DFT results

With PBEsol, we obtain for GePd4Pt2Si2 in P1, #1 a lattice constant a of 3.512 Å, a lattice constant b of 6.469 Å and a lattice constant c of 6.511 Å. Calculations on a Cd-for-Al substitution (Cd_Al) in Rh2O3(II)-type Al2O3 (substitution level 1/16) with PBEsol yield a lattice constant a of 7.115 Å, a lattice constant b of 4.854 Å, a lattice constant c of 4.993 Å, a mean distance from the doped site to its 6 nearest neighbours of 2.171 Å and a change in volume per atom of 2.977 %. Calculations on MgO4SnZn2 in Pmm2, #25 with r2SCAN+D3(BJ) (remark: doubtful: a label or description may not fit the structure that was computed) yield a lattice constant a of 3.385 Å, a lattice constant b of 7.031 Å and a lattice constant c of 4.585 Å. With r2SCAN, we obtain for a Si-for-Ni substitution (Si_Ni) in delta-Al3Ni2 (substitution level 1/18) a lattice constant a of 4.026 Å, a lattice constant c of 4.861 Å, a mean distance from the doped site to its 11 nearest neighbours of 2.597 Å and a change in volume per atom of 0.915 %. Calculations on Nb2Ni6Ta5 in R-3m, #166 with r2SCAN yield a lattice constant a of 4.893 Å, a lattice constant c of 26.82 Å, a density of 12.92 g/cm³, a mean distance to the nearest neighbour of 2.563 Å and a shortest distance between two atoms of 2.406 Å. With r2SCAN, we obtain for a Bi-for-Hg substitution (Bi_Hg) (site 2 of 2) in BrCuHgSe in Pmma, #51 (substitution level 1/8) a lattice constant a of 10.13 Å, a lattice constant b of 4.351 Å, a lattice constant c of 9.480 Å, a mean distance from the doped site to its 2 nearest neighbours of 2.859 Å and a change in volume per atom of -0.191 %. Calculations on AlGa3Te3Se in Cm with rev-vdW-DF2 yield a lattice constant a of 6.960 Å, a lattice constant b of 4.026 Å, a lattice constant c of 16.74 Å, a density of 4.943 g/cm³, a mean distance to the nearest neighbour of 2.553 Å and a mean distance from Te to its 3 nearest neighbours of 2.671 Å. With r2SCAN, we obtain for a Cl-for-S substitution (Cl_S) (site 1 of 3) in AlCrLa3S7 in P63, #173 (substitution level 1/14) a lattice constant a of 10.38 Å, a lattice constant c of 5.930 Å, a mean distance from the doped site to its nearest neighbour of 2.247 Å and a change in volume per atom of 0.472 %. Calculations on Fr2NbRbTe4 in I-42m, #121 with HSE06 yield a lattice constant a of 9.444 Å and a lattice constant c of 8.913 Å. With r2SCAN, we obtain for MgHf2Ir3 in P4/mmm a lattice constant a of 3.149 Å, a lattice constant c of 10.08 Å, a density of 15.92 g/cm³, a mean distance to the nearest neighbour of 2.761 Å and a shortest distance between two atoms of 2.732 Å. With r2SCAN, we obtain for AuSnZr6 in Pm-3, #200 a lattice constant a of 5.563 Å. With r2SCAN, we obtain for CuMo7N8 in P3m1 (far pair) a lattice constant a of 5.755 Å, a lattice constant c of 11.18 Å and a shortest distance between the two Cu atoms of 5.588 Å. Calculations on Au4CuInSn6 in P1 with r2SCAN yield a lattice constant a of 4.330 Å, a lattice constant b of 5.558 Å and a lattice constant c of 11.88 Å. Calculations on CoCuIn2 in P6/mmm, #191 with r2SCAN yield a lattice constant a of 5.248 Å and a lattice constant c of 9.029 Å. Calculations on VW2Si6 in C222 with r2SCAN yield a lattice constant a of 4.579 Å, a lattice constant b of 7.961 Å and a lattice constant c of 6.456 Å. With r2SCAN, we obtain for a Co-for-Ir substitution (Co_Ir) in InIrRhZr in I-4m2, #119 (substitution level 1/8) a lattice constant a of 4.349 Å, a lattice constant c of 7.141 Å, a mean distance from the doped site to its 12 nearest neighbours of 2.877 Å and a change in volume per atom of -0.626 %. Calculations on a Pb-for-Nb substitution (Pb_Nb) in B2Nb in P-3m1, #164 (substitution level 1/18) with r2SCAN yield a lattice constant a of 3.099 Å, a lattice constant c of 3.412 Å, a mean distance from the doped site to its 12 nearest neighbours of 2.557 Å and a change in volume per atom of 2.433 %. Calculations on Al4As4GaP in P1, #1 with r2SCAN yield a lattice constant a of 3.984 Å, a lattice constant b of 5.632 Å and a lattice constant c of 10.54 Å. Calculations on Cu6Ni5 in C2/m, #12 with r2SCAN yield a lattice constant a of 12.71 Å, a lattice constant b of 3.521 Å, a lattice constant c of 5.585 Å, a density of 9.307 g/cm³, a mean distance to the nearest neighbour of 2.466 Å and a β of the conventional cell of 105.5 °. With r2SCAN, we obtain for a Nb-for-Mo substitution (Nb_Mo) in IrMoO5 in Amm2, #38 (substitution level 1/4) a lattice constant a of 3.753 Å, a lattice constant b of 3.907 Å, a lattice constant c of 12.44 Å, a mean distance from the doped site to its 6 nearest neighbours of 1.981 Å and a change in volume per atom of 0.743 %. Calculations on a Pb-for-Ga substitution (Pb_Ga) (next to 3 As and 1 P) in As7Ga8P in I-42m, #121 (substitution level 1/16) with r2SCAN yield a lattice constant a of 5.699 Å, a lattice constant c of 22.75 Å, a mean distance from the doped site to its 4 nearest neighbours of 2.713 Å and a change in volume per atom of 3.044 %. With PBEsol, we obtain for a Sr-for-Eu substitution (Sr_Eu) in EuKO3Pd in C2/m, #12 (substitution level 1/6) a lattice constant a of 13.06 Å, a lattice constant b of 3.894 Å, a lattice constant c of 7.341 Å, a mean distance from the doped site to its 7 nearest neighbours of 2.566 Å and a change in volume per atom of 0.652 %. With r2SCAN, we obtain for Ba2Ge4IrPt3 in P-4m2, #115 a lattice constant a of 4.434 Å and a lattice constant c of 10.51 Å. With r2SCAN, we obtain for a Zn-for-Ga substitution (Zn_Ga) (next to 3 As and 1 P) in Al3As5Ga3P in Pmm2, #25 (substitution level 1/6) a lattice constant a of 3.978 Å, a lattice constant b of 11.99 Å, a lattice constant c of 5.621 Å, a mean distance from the doped site to its 4 nearest neighbours of 2.423 Å and a change in volume per atom of -0.174 %.